Calculations on an Au contact on Ga$_{2}$AsSb(110) with r2SCAN meta-GGA yield an interface energy of 0.39 J/m².
With r2SCAN meta-GGA, we obtain for an Os contact on BeTe(001) an interface energy of 2.39 J/m².
With r2SCAN meta-GGA, we obtain for an Er contact on InP(110) an interface energy of -3.34 J/m².
Calculations on NiSi on Si(110), with segregated Zr with r2SCAN meta-GGA yield an interface energy of 0.84 J/m².
Calculations on a Ti$_{2}$Ga$_{3}$ contact on InGaAs$_{2}$(110) with r2SCAN meta-GGA yield an interface energy of 0.60 J/m².
With r2SCAN meta-GGA, we obtain for a HfNi$_{2}$Ga contact on 6H-SiC(000$\bar{1}$) an interface energy of 1.41 J/m².
With r2SCAN meta-GGA, we obtain for an AuCu contact on InGaAs$_{2}$(001) an interface energy of 0.54 J/m².
With r2SCAN meta-GGA, we obtain for a Ho contact on β-Ga$_{2}$O$_{3}$($\bar{2}$01) an interface energy of -7.85 J/m².
Calculations on RhSi on Si(001), with segregated F with r2SCAN meta-GGA yield an interface energy of 0.51 J/m².
Calculations on ZrSi2 on Si(001), with segregated Pd with r2SCAN meta-GGA yield an interface energy of 0.69 J/m².
With r2SCAN meta-GGA, we obtain for a LaPd$_{5}$ contact on AlGaAs$_{2}$(110) an interface energy of 0.03 J/m².
Calculations on a Cu$_{2}$As contact on β-Ga$_{2}$O$_{3}$(100) with r2SCAN meta-GGA yield an interface energy of 1.17 J/m².
With r2SCAN meta-GGA, we obtain for a Zr$_{3}$Cu$_{4}$Si$_{2}$ contact on BAs(001) an interface energy of 0.91 J/m².
Calculations on a Ta$_{5}$Sb$_{4}$ contact on O-terminated diamond(001) with r2SCAN meta-GGA yield an interface energy of -1.81 J/m².
Calculations on Pt2Sn3 on β-Ga2O3(-201) with r2SCAN meta-GGA yield an interface energy of 1.23 J/m².
With r2SCAN meta-GGA, we obtain for a ZrSi$_{2}$ contact on ZnSe(001) an interface energy of -0.46 J/m².